DFT results

| Crystal | Symmetry | System | Functional | Remark | Result |
|---|---|---|---|---|---|
| the aqueous conversion of [Bi(C10H12N2O8)(H2O)2]⁻ (dodecahedral, singlet, ligand bound by 2 amine N and 4 carboxyl O) to [Bi(C10H12N2O8)]⁻ (octahedral, singlet, ligand bound by 2 amine N and 4 carboxyl O) | - | balanced by liquid water; ligand, in any protonation state: ethylenediaminetetraacetate | PBE0-D3(BJ)/SMD//B3LYP-D4 with no outer waters | not checked against measurements | standard Gibbs free energy change at 25 °C -17.7 kJ mol⁻¹ |
| 4H-SiC | P63mc | Be on Si's site next to vanadium (V, which isn't a vacancy) on Si's site, 4H polytype, charge -2, spin 1/2, on the hexagonal site of Si and the quasi-cubic site of Si, about Cs symmetry, nucleus: Si with 4 C at 1.85 to 1.89 Å, 3.15 Å from the atom with the most spin, mean of 2 alike | HSE06 | the isotropic part lacks core polarization | isotropic hyperfine constant a(²⁹Si) -19.0 MHz; ²⁹Si anisotropic hyperfine parameter b (with A∥ = a + 2b) -1.26 MHz |
| otherwise H-saturated Si(110) surface | - | band of the Si-H stretch of SiH bonded to three Si (one mode per cell) at the reacting site before the step Cl* + H* → HCl(g) (at two top atoms that face each other across a trough (Ge-Cl and Ge-H)), 1.3 nm² cell | PBEsol | - | ν̃_harm 2108 cm-1 |
| alpha-Al2O3 | R-3c | La on Al's site next to Si on Al's site, charge -1, atom: O with 1 Si at 1.69 Å, 2 Al at 1.87 to 2.01 Å and 1 La at 2.42 Å, 1.7 Å from the defect | HSE06 ΔSCF on r²SCAN geometries | such values missed their lab check | O 1s core-electron binding energy shift (ΔCEBE) relative to the pristine lattice 0.01 eV |
| non-crystalline In–Ga–Zn oxide with [In]:[Ga]:[Zn] = 2:3:1 | - | In atom (bonded to 6 O; to 5 O without the defect; 2.96 Å from the defect) at interstitial H (charge -1; as a hydroxyl; nearest metals Ga at 2.5 Å, In at 2.7 Å, In at 2.8 Å, In at 3.0 Å and Ga at 3.0 Å) | LAK on r²SCAN geometries | such values missed their lab check, which had only other elements; a learned potential made the glass; it may ionize in a larger cell; metals trap two of the electrons, and in HSE06 such forms are almost never as stable as charge +1; the sign means little, as η is near 1 | nuclear quadrupole interaction constant C_Q(¹¹⁵In) -159 MHz |
| free-standing 2H-MoSe2 monolayer containing Co_Mo beside V_Se | - | - | r²SCAN+rVV10 + spin-orbit coupling | such values missed their lab check | transition level ε(−/2−) measured from the VBM 1.70 eV; transition level ε(−/2−) measured down from the CBM -0.24 eV; (-1/-2) transition level referenced to vacuum -3.78 eV |
| diffusion of the pair of substitutional O and a vacancy on N sites in bulk WC-type TaN | - | - | r²SCAN | not checked against measurements | activation energy for migration 4.07 eV |
| rutile TiO2 | P42/mnm | interstitial Ru | HSE06 | a lower state may be missing; less sure for a partly filled d or f shell; the host's gap is unsure; this method missed its lab check | transition level ε(2+/+) measured down from the CBM 0.16 eV |
| zircon-type ZrSiO4 | - | H_i center, charge 0, spin 1/2, about C1 symmetry, nucleus: Zr with 8 O at 2.16 to 2.34 Å and 1 H at 2.53 Å, with the most spin | DD-PBE0 on HSE06 geometries | hardly checked against measurements for such a metal; this charge is never the stable one; the orbital term is left out, and may be large; the isotropic part lacks core polarization | Zr-91 spin-dipolar hyperfine constant A_dip (A∥ = A_iso + 2A_dip) 27.0 MHz |
| gas-phase reaction ScBr3 + CH3SH → Sc(CH3S)Br2 + HBr | - | - | ωB97X-D3(BJ) | - | length of the new scandium–sulfur bond in the first reaction product 2.33 Å; Mayer's bond order for the new scandium-sulfur bond in the first-listed product 1.13; Hirshfeld charge of Sc in the first product 0.52 e; length of the newly formed H–Br bond in the second product 1.42 Å; Mayer bond order (MBO) of the newly formed H–Br bond in the second product 0.99 |
| solid Ni(C8H16N3S2)2 (C8H16N3S2 has SMILES CCN(CC)C([S-])=NC(=S)N(C)C) | - | molecular crystal, space group P21/c, 2 formula units per primitive cell | PBE0-D4//rev-vdW-DF2 | the same calculation in rev-vdW-DF2 missed its lab check on differences between like compounds; melting and decomposition are ignored; this method overstates metal-organics' vapor pressures, on average over tenfold; a very soft mode may overstate the entropy and pressure | log10(p_vap/Pa) at 25 °C -12.6; log10(p_vap/Pa) at 275 °C 2.9; log10(p_vap/Pa) at 325 °C 4.5; log10(p_vap/Pa) at 375 °C 5.7; temperature for a sublimation pressure of 1 Torr 525 K |
| a-In-Ga-O (cation ratio In:Ga = 1:5) | - | Ga atom (bonded to 4 O; 3.65 Å from the defect) at interstitial H (charge +1; as a hydroxyl; nearest metals Ga at 2.4 Å, Ga at 2.5 Å, Ga at 2.6 Å, Ga at 3.0 Å and Ga at 3.4 Å) | r²SCAN | such values missed their lab check; a learned potential made the glass; the sign means little, as η is near 1 | gallium-71 quadrupolar coupling C_Q -10.5 MHz; asymmetry parameter η of the electric field gradient tensor 0.92 |
| the reaction CFCCHC(CF2)O* → CF2CCHCCF* + O* on Al/Cu-terminated θ-CuAl2(101) | - | - | rev-vdW-DF2 | - | breaking O-C bond distance at the TS 1.71 Å; ν‡ (magnitude of the imaginary frequency, fixed slab) 481 cm-1; q_Bader(ads) at the TS -3.97 e; zero-point energy contribution to the forward activation barrier -0.10 eV |
| atomic iodine on the cobalt/silicon-terminated CoSi(100) surface precovered with chlorine at 8.5 atoms/nm² | - | 1.17 nm² cell | r²SCAN+rVV10//rev-vdW-DF2 | the same calculation in rev-vdW-DF2 missed its lab check on clean surfaces; the surface itself rearranges; the layer rearranges into a higher form than its reference, and a lower one may exist; the slab's lower magnetic state isn't used | adsorption energy ΔE_ads (exothermic negative) -1.26 eV; weakening of adsorption relative to the clean surface (positive if weaker) 1.53 eV |
| Si–O bond cleavage in Si(OSiH3)2F-OSiH3 (a cluster model of SiO2) by H3PO4 together with H3O⁺ in aqueous solution | - | 3 further explicit waters, etchant at 1 mol/L, its parts already together, associative path | B3LYP-D4/C-PCM | this method missed its lab check | ΔG at 25 °C from the lower to the upper of the two points defining the ωB97M-V barrier 60.7 kJ mol⁻¹ |
| Si4O5N2 in the amorphous state | - | reaction Si-O + H2 → Si-H + H-O of one molecule with one Si-O bond, at the bond with the lowest transition state found | r²SCAN on r²SCAN+rVV10 geometries | barely checked against measurements; a learned potential made the glass; probably about 0.2 eV too low, to judge by coupled cluster on molecules | ETS − E(lowest state of the molecule beside the bond) 0.81 eV |